Calculated properties

r2SCAN predicts that an O atom (bonded to 1 Ga and 3 Zn; 2.99 Å from the defect) at interstitial H (charge +1; as a hydroxyl; nearest metals Zn at 2.3 Å, Zn at 2.3 Å, Zn at 2.6 Å, Zn at 2.6 Å and In at 2.8 Å) in amorphous InGaZnO4 (remark: not checked against measurements; a learned potential made the glass; without the cell's charged background, about 0.2 eV higher per unit of positive charge; with the core hole its sign may differ) has a ΔE_B(O 1s, initial state) with respect to the pristine-film O average of 0.19 eV and an initial-state chemical shift of the O 1s XPS binding energy from the same atom's defect-free value of -0.08 eV. r2SCAN+rVV10 predicts that the reaction Mo(CO)6 → Mo(CO)5* + CO at a full inhibitor layer of 1,3-dimethylimidazol-2-ylidene (bound by IMe + H* → C5H9N2*; 0.7 per nm²) on amorphous SiO2 with 4.1 OH/nm² (lateral cell area: 1.45 nm²) (remark: an unconfirmed saddle; one patch of a glass that a learned potential made; the slab has a lower form) has a partial charge of the reacting O atom at the transition state from Bader analysis of -1.56 e, a partial charge of the reacting Mo atom at the transition state from Bader analysis of 1.50 e and a partial charge of the reacting C atom at the transition state from Bader analysis of 1.11 e.